Calculations on an ultrathin sheet of MoO₃ (-0.75% in-plane biaxial strain) with PBE+SOC yield an ionization potential (IP) of 8.1 eV.

Calculations on an ultrathin sheet of Pt₃CdSe₄ (using the Pt₃GeSe₄ cell parameters) with optB88-vdW (remark: doubtful) yield an ionization potential (IP) of 5.6 eV.

Calculations on an ultrathin sheet of CdSeMoO₆ (+1.5% in-plane biaxial strain) with DFT-LDA yield an ionization potential (IP) of 8.7 eV.

With LDA+U, we obtain for a sheet of NiClI (remark: doubtful) an ionization potential (IP) of 5.3 eV.

Calculations on an ultrathin sheet of Sb₂S₃ (+0.5% in-plane biaxial strain) with GGA-PBEsol yield an ionization potential (IP) of 5.8 eV.

With GGA-PBEsol, we obtain for an ultrathin sheet of MoS₂ (uniaxial strain εxx = +3%, x ∥ shortest lattice vector) an ionization potential (IP) of 5.8 eV.

Calculations on an ultrathin sheet of BiSbIBr₅ (+2.25% in-plane biaxial strain) with GGA-PBE (remark: doubtful) yield an ionization potential (IP) of 6.9 eV.

Calculations on an ultrathin sheet of MoSe₂ with HSE yield an ionization potential (IP) of 5.8 eV.

With GGA-PBE, we obtain for a sheet of In5GaSe6 (remark: doubtful) an ionization potential (IP) of 6.0 eV.

With HSE03, we obtain for an ultrathin sheet of InTe an ionization potential (IP) of 5.7 eV.

With HSE, we obtain for an ultrathin sheet of SnSe (using the GeSe cell parameters) an ionization potential (IP) of 4.4 eV.

Calculations on a sheet of In4N3Cl3 with HSE06@PBE (remark: doubtful) yield an ionization potential (IP) of 6.2 eV.

With GGA-PBE, we obtain for a sheet of PbPtSe4 (on the lattice of SnPtSe4) an ionization potential (IP) of 5.2 eV.

Calculations on an ultrathin sheet of Sb₂Se₂Te (+3% in-plane biaxial strain) with HSE (remark: doubtful) yield an ionization potential (IP) of 6.1 eV.

Calculations on an ultrathin sheet of BiInSe₂Te (+1% in-plane biaxial strain) with PBE0@PBE (remark: doubtful) yield an ionization potential (IP) of 6.5 eV.

Calculations on an ultrathin sheet of Sb₂Te₃ with r²SCAN yield an ionization potential (IP) of 5.2 eV.

With RPBE, we obtain for an ultrathin sheet of GeSe (using the SnSe cell parameters) an ionization potential (IP) of 5.2 eV.

Calculations on an ultrathin sheet of TiSSe with r²SCAN yield an ionization potential (IP) of 6.5 eV.

Calculations on an ultrathin sheet of HfZrO₃Te (uniaxial strain εxx = +2%, x ∥ shortest lattice vector) with GGA-PBEsol (remark: doubtful) yield an ionization potential (IP) of 5.1 eV.

Calculations on a sheet of ZrSnSSe3 (+3.6% uniaxial strain along a shortest lattice vector) with HSE03 yield an ionization potential (IP) of 6.4 eV.

Calculations on a sheet of In2SeS with rSCAN (remark: doubtful) yield an ionization potential (IP) of 6.5 eV.

Calculations on a sheet of MgO with HSEsol yield an ionization potential (IP) of 6.1 eV.

With r²SCAN, we obtain for a sheet of Zr3SnS8 an ionization potential (IP) of 6.9 eV.

Calculations on an ultrathin sheet of WMoSeS₂Te (uniaxial strain εxx = +1.6%, x ∥ shortest lattice vector) with HSE06@PBE (remark: doubtful) yield an ionization potential (IP) of 6.1 eV.

With GGA-PBEsol, we obtain for an ultrathin sheet of SnGeSSe (remark: doubtful) an ionization potential (IP) of 4.7 eV.

With GGA-PBEsol, we obtain for an ultrathin sheet of ordered ZrS₁.₅Se₀.₅ an ionization potential (IP) of 6.0 eV.

Calculations on a sheet of BP with HSE06@PBE yield an ionization potential (IP) of 5.3 eV.

With DFT-LDA, we obtain for an ultrathin sheet of Sn₂Ge₂Se₅S₃ (remark: doubtful) an ionization potential (IP) of 6.2 eV.

With HSE06@PBE, we obtain for a sheet of ZrPtS2Se2 (+3.2% biaxial strain in its plane) (remark: doubtful) an ionization potential (IP) of 6.5 eV.

Calculations on a sheet of GeSSe (on the lattice of SnSSe) with HSE yield an ionization potential (IP) of 6.7 eV.

Calculations on an ultrathin sheet of MoS₃ (εxx = +1.5%, other strain components zero, x ∥ shortest lattice vector) with GGA-PBE (remark: doubtful: the cells may differ in a second way, such as a distortion that only some of them made, so their differences needn't come from the stated change) yield an ionization potential (IP) of 6.5 eV.

Calculations on an ultrathin sheet of ordered Bi₂S₁.₅Te₁.₅ (+1.6% in-plane biaxial strain) with GGA-PBEsol yield an ionization potential (IP) of 5.6 eV.